Computed values

- hexagonal SrO (space group P6_3/mmc, no. 194): PET-OMAD-S (machine-learned potential) shear modulus (Hill average) 24.61 GPa, Young's modulus (Hill average) 66.47 GPa, elastic constant C11 97.11 GPa, elastic constant C12 79.20 GPa, elastic constant C13 39.16 GPa, elastic constant C33 158.3 GPa [experiment: SrO (cubic, Fm-3m): shear modulus 59 GPa (polycrystal, 293 K), Young's modulus 143 GPa (polycrystal, 293 K)]